First-principles data

Crystal; Symmetry; Functional; Volume per atom [Å³/atom]
rhombohedral Hg2S5Zn3; R3m; PET-MAD-S 1.6 (machine-learned potential); 22
tetragonal AuTa; P4/nmm; r2SCAN; 18